First-principles data

With r2SCAN, we obtain for Hf3Ni4As4 [Immm, No. 71] a mass per unit volume of 10.84 g cm⁻³, an energy relative to competing phases of 73 meV per atom, an E_coh of 5.19 eV atom⁻¹ and an electronic DOS g(EF) of 0.40 per eV per atom.

With OFR2, we obtain for Heusler Co2FeSi a mass per unit volume of 7.76 g cm⁻³ and an electronic DOS g(EF) of 0.57 per eV per atom.

Calculations on Zn2SiO4-II with r2SCAN yield a mass per unit volume of 4.67 g cm⁻³, an energy relative to competing phases of 16 meV per atom and an E_coh of 4.96 eV atom⁻¹. Experiment gives Zn2SiO4 (willemite, R-3) a density of 4 g/cm³.

Calculations on Ti2TaMo2 [R-3m, No. 166] with r2SCAN+rVV10 yield a mass per unit volume of 9.56 g cm⁻³, an energy relative to competing phases of -4 meV per atom, an E_coh of 6.17 eV atom⁻¹ and an electronic DOS g(EF) of 1.11 per eV per atom.

Calculations on Sc2Mn12GaGe11 [P-6m2] with r2SCAN yield a mass per unit volume of 7.26 g cm⁻³, an energy relative to competing phases of 10 meV per atom, an E_coh of 3.84 eV atom⁻¹ and an electronic DOS g(EF) of 0.30 per eV per atom.

Calculations on Ca4As2S [I-42d, No. 122] with r2SCAN yield a mass per unit volume of 3.30 g cm⁻³, an energy relative to competing phases of 17 meV per atom and an E_coh of 4.10 eV atom⁻¹.

Calculations on CeNi6Zn6 [Immm, No. 71] with revTPSS yield a mass per unit volume of 8.70 g cm⁻³ and an electronic DOS g(EF) of 0.57 per eV per atom.

With r2SCAN+rVV10, we obtain for Li4SrAs2 [R-3m, No. 166] a mass per unit volume of 3.31 g cm⁻³, an energy relative to competing phases of -12 meV per atom and an E_coh of 3.08 eV atom⁻¹.